First-principles data

formula, symmetry, theory, result
hexagonal Ti₃Mn₂Ga₃, "P6̄2m, No. 189", r2SCAN meta-GGA, nearest neighbours (Ti–Mn) 2.57 Å; nearest neighbours (Mn–Ga) 2.61 Å
CeNiSi, I41md, r2SCAN meta-GGA, nearest neighbours (Ni–Si) 2.31 Å; nearest neighbours (Ce–Ni) 3.02 Å
triclinic C₂₂H₃₄I₆N₂Pd₂, "P1̄, No. 2", r2SCAN+rVV10, nearest neighbours (H–C) 1.08 Å; nearest neighbours (N–C) 1.35 Å; nearest neighbours (Pd–I) 2.60 Å
La4RuGa3, Pmm2, r2SCAN meta-GGA, nearest neighbours (La–Ru) 2.43 Å; nearest neighbours (Ga–Ga) 2.60 Å; nearest neighbours (Ru–Ga) 2.78 Å; nearest neighbours (La–Ga) 3.14 Å
TiNi2P2, P-3m1, r2SCAN meta-GGA, nearest neighbours (Ni–P) 2.19 Å; nearest neighbours (Ti–P) 2.56 Å
orthorhombic C₈H₈Cl₄N₄Zn, "Cmcm, No. 63", r2SCAN+rVV10, nearest neighbours (N–H) 1.02 Å; nearest neighbours (C–H) 1.08 Å; nearest neighbours (C–N) 1.33 Å; nearest neighbours (Zn–Cl) 2.25 Å
tetragonal Cu₂MgSnTe₄, "I4̄2m, No. 121", r2SCAN+rVV10, nearest neighbours (Cu–Te) 2.57 Å; nearest neighbours (Mg–Te) 2.79 Å; nearest neighbours (Sn–Te) 2.79 Å
orthorhombic Mn₆O₇F₅, "Amm2, No. 38", r2SCAN+U, nearest neighbours (Mn–O) 1.86 Å; nearest neighbours (Mn–F) 1.95 Å
cubic YRhCu₄, "F4̄3m, No. 216", r2SCAN meta-GGA, nearest neighbours (Cu–Cu) 2.44 Å; nearest neighbours (Rh–Cu) 2.89 Å; nearest neighbours (Y–Cu) 2.89 Å
monoclinic TlRuCl₆, "C2/c, No. 15", r2SCAN+rVV10, nearest neighbours (Ru–Cl) 2.29 Å; nearest neighbours (Tl–Cl) 3.11 Å
monoclinic Rb₂Li₂CeO₄, "C2/m, No. 12", r2SCAN meta-GGA, nearest neighbours (Li–O) 1.96 Å; nearest neighbours (Ce–O) 2.24 Å; nearest neighbours (Rb–O) 2.95 Å
tetragonal V₃Fe, "P4/mmm, No. 123", r2SCAN meta-GGA, nearest neighbours (V–Fe) 2.54 Å; nearest neighbours (V–V) 2.54 Å
monoclinic Ca₆Co₂Sn₇, "C2/m, No. 12", r2SCAN meta-GGA, nearest neighbours (Co–Sn) 2.64 Å; nearest neighbours (Sn–Sn) 2.89 Å; nearest neighbours (Ca–Co) 3.19 Å; nearest neighbours (Ca–Sn) 3.24 Å
tetragonal K₂AsOF₅, "I4mm, No. 107", r2SCAN meta-GGA, nearest neighbours (As–O) 1.66 Å; nearest neighbours (As–F) 1.80 Å; nearest neighbours (K–O) 2.85 Å
CsPb, I41/acd, r2SCAN meta-GGA, nearest neighbours (Pb–Pb) 3.10 Å; nearest neighbours (Cs–Pb) 4.04 Å
orthorhombic BaCa₂Ag₄, "Immm, No. 71", r2SCAN meta-GGA, nearest neighbours (Ag–Ag) 2.82 Å; nearest neighbours (Ca–Ag) 3.14 Å; nearest neighbours (Ba–Ag) 3.46 Å
rhombohedral CsTl₂GaF₆, "R3̄m, No. 166", r2SCAN meta-GGA, nearest neighbours (Ga–F) 1.90 Å; nearest neighbours (Tl–F) 2.70 Å; nearest neighbours (Cs–F) 2.97 Å
tetragonal ordered HgBr₀.₅Cl₀.₅, "I4mm, No. 107", r2SCAN+rVV10, nearest neighbours (Hg–Cl) 2.46 Å; nearest neighbours (Hg–Br) 2.57 Å; nearest neighbours (Hg–Hg) 2.57 Å
Rb2BaCaBr6, P21/c, r2SCAN+rVV10, nearest neighbours (Ca–Br) 2.87 Å; nearest neighbours (Ba–Br) 3.16 Å; nearest neighbours (Rb–Br) 3.40 Å
triclinic copper niobate (CuNb₂O₆), "P1̄, No. 2", r2SCAN+U, nearest neighbours (Nb–O) 1.79 Å; nearest neighbours (Cu–O) 1.96 Å
triclinic C₇H₅BrCl₂O₂, "P1̄, No. 2", r2SCAN+rVV10, nearest neighbours (H–O) 0.97 Å; nearest neighbours (C–H) 1.08 Å; nearest neighbours (C–O) 1.34 Å; nearest neighbours (C–C) 1.39 Å; nearest neighbours (C–Cl) 1.72 Å; nearest neighbours (C–Br) 1.88 Å
Rb3HS, P-1, r2SCAN+rVV10, nearest neighbours (Rb–H) 2.78 Å; nearest neighbours (Rb–S) 3.19 Å
trigonal LaPaPt₂Ge₂, "P3̄m1, No. 164", r2SCAN meta-GGA, nearest neighbours (Pt–Ge) 2.52 Å; nearest neighbours (Pa–Pt) 3.01 Å; nearest neighbours (La–Ge) 3.19 Å
tetragonal SrCaCu₂O₄, "I4/mmm, No. 139", r2SCAN meta-GGA, nearest neighbours (Cu–O) 1.94 Å; nearest neighbours (Ca–O) 2.55 Å; nearest neighbours (Sr–O) 2.55 Å